Simulation summary

Within r2SCAN, AgGaAl₄S₈ in No. 111 is found to have a no of 2.194 and a n (E ∥ c) of 2.230.

Within r2SCAN, SrCa3Sn4O12 in Pm is found to have a nb of 1.983, a refractive index for light polarized at θ = 70° from z and φ = 0° from x of 1.990 and a refractive index for light polarized at θ = 20° from z and φ = 180° from x of 1.993.

ZnIn₂Te₄ (zinc indium telluride) in No. 111 was studied in r²SCAN and r²SCAN+rVV10, where its no equals 2.961 and its n (E ∥ c) equals 2.980.

Within r2SCAN, BaGa₂O(BO₃)₂ in No. 155 is found to have a no of 1.614 and a n (E ∥ c) of 1.576.